formula	system	functional	remark	result
bilayer MoSSe along the AbA BcB → AbA CaC sliding path (bottom layer Se-Mo-S, top layer S-Mo-Se, read upward)	under a normal load of 2 GPa, stacking sequence read from the bottom, uppercase = anion	LDA	not checked against measurements	a (constrained to the monolayer lattice constant a_ML) 3.182 Å; change in the electrostatic potential jump, upper minus lower vacuum 265.2 mV; switchable 2D polarisation (half the magnitude of the change in vertical dipole per unit area) 1.174 pC/m; interlayer sliding barrier 35.41 meV per unit cell; energy barrier per unit area for interlayer sliding 4.039 meV/Å^2; interlayer shear strength 1112 MPa
amorphous In-Ga mixed oxide with a molar In-to-Ga ratio of 1:2	Ga atom (bonded to 4 O; 2.75 Å from the defect) at interstitial H (charge -1; as H on metal; nearest metals Ga at 1.6 Å, In at 2.1 Å, Ga at 2.8 Å, Ga at 2.8 Å and Ga at 2.8 Å)	r²SCAN	not checked against measurements; a learned potential made the glass; usually not the lowest form at this charge; without the cell's charged background, about 0.2 eV higher per unit of positive charge; with the core hole its sign may differ	Ga 1s binding energy shift in the initial-state approximation, relative to the Ga mean in the pristine film -0.03 eV; Ga 1s binding energy shift in the initial-state approximation, relative to the same atom without the defect 0.16 eV